* cubic dititanium carbide, B incorporated on the C sublattice, doped with 25% boron: OFR2 density of states N(E) averaged over approximately E_F ± 0.4 eV 0.608 states/eV per atom
* Pt₂Ag₃ (R3̄m, #166), Zn incorporated on the Ag sublattice (next to 6 Ag and 6 Pt), 1 of 21 replaced: PBEsol density of states N(E) averaged over approximately E_F ± 0.4 eV 0.386 states/eV per atom
* La3InC (Pm-3m): LAK density of states N(E) averaged over approximately E_F ± 0.4 eV 0.589 states/eV per atom
* Ca₃In₁₂Sn (P4/mmm, #123), Tl incorporated on the In sublattice (site 1 of 5), 1 of 24 replaced: PBEsol density of states N(E) averaged over approximately E_F ± 0.4 eV 0.481 states/eV per atom
* Al3C (R-3m), Si substituting for Al (12-fold site), 1 in 21: WC density of states N(E) averaged over approximately E_F ± 0.4 eV 0.227 states/eV per atom
* Ta₃Mo₅ (Im3̄m, #229): TM density of states N(E) averaged over approximately E_F ± 0.4 eV 0.596 states/eV per atom
* YCuZn (P31m), Al substituting for Zn, 1 in 9: PBEsol density of states N(E) averaged over approximately E_F ± 0.4 eV 0.687 states/eV per atom
* SrCo₃Ge₂ (P6/mmm, #191), As incorporated on the Ge sublattice, 1 of 12 replaced: HSE06 density of states N(E) averaged over approximately E_F ± 0.4 eV 0.334 states/eV per atom
* ZrTaSe₄ (P3̄m1, #164), Bi incorporated on the Se sublattice (next to 3 Ta), 1 of 16 replaced: r2SCAN+SOC density of states N(E) averaged over approximately E_F ± 0.4 eV 0.361 states/eV per atom
* HfZrCN (P3m1, #156): HSE06 density of states N(E) averaged over approximately E_F ± 0.4 eV 0.189 states/eV per atom
* TaNb₂WSe₈ (Pmm2, #25): HSE06+D3(BJ) density of states N(E) averaged over approximately E_F ± 0.4 eV 0.410 states/eV per atom
* ScRhAu₂ (P4/mmm, #123): PBEsol density of states N(E) averaged over approximately E_F ± 0.4 eV 0.180 states/eV per atom
* cubic perovskite BaMoO₃, Ti incorporated on the Ba sublattice, 1 of 8 replaced: r2SCAN+D3(BJ)-ATM (remark: doubtful: the cell's symmetry or starting geometry may have kept it from a lower structure) density of states N(E) averaged over approximately E_F ± 0.4 eV 0.374 states/eV per atom, spin polarization near the Fermi level 0.87 %, net spin magnetic moment per cell 2.037 μ_B, maximum local spin moment 1.803 μ_B
* Sc₂Rh₅GaB₂ (P4/mbm, #127), neutral Ga-on-Rh antisite defect (14-fold site), 40-atom supercell: GAM density of states N(E) averaged over approximately E_F ± 0.4 eV 0.357 states/eV per atom
* RuPtO₄ (I4₁md, #109), neutral Ru vacancy, 24-atom supercell: r²SCAN density of states N(E) averaged over approximately E_F ± 0.4 eV 0.477 states/eV per atom
* L12 NbRu₃ (Pm3̄m, #221), Zr incorporated on the Nb sublattice, doped with 25% zirconium: PBEsol density of states N(E) averaged over approximately E_F ± 0.4 eV 1.113 states/eV per atom